gas-phase reaction Lu(OMe)3 → LuH(OMe)2 + HCHO
functional: transition-state theory on ωB97M(2)//PBE0-D3(BJ)
remark: not checked against measurements; the saddle lies below the separated products
log10 k$_{uni}$ (s⁻¹) in the high-pressure limit at 200 °C: -9.1
log10 k$_{uni}$ (s⁻¹) in the high-pressure limit at 300 °C: -4.2
log10 k$_{uni}$ (s⁻¹) in the high-pressure limit at 400 °C: -0.8